Formula	Symmetry	System	Theory	Remark	Result
La₃Mg₂Au₃Sn	Amm2	(010) surface, terminated by half a plane of Mg over LaAuSn	DFT (r2SCAN)	-	work function Φ 3.41 eV
BaZrN2	P4/nmm	Ba on Zr's site	r²SCAN with HSE06 band edges	-	number of singly occupied orbitals in the -1 charge state 1; number of singly occupied orbitals in the -2 charge state 0.00
zinc-blende MgS	-	Li interstitial (Liᵢ)	hybrid DFT (HSE06)	-	(1+/0) CTL above the VBM 4.43 eV; donor ionization energy (1+/0) 0.10 eV
HfZrO4	Pc	Ta migration by the interstitial mechanism, ordered ferroelectric, charge +5	hybrid DFT (HSE06)	The r2SCAN search in the smaller supercell gave a path whose top lies 0.3 eV above this path's highest saddle in that same cell; r2SCAN's barrier changed by -0.65 eV from the smaller supercell to the larger, so it may not be converged in the cell's size	migration energy barrier along the [1 0 1̄] direction 2.62 eV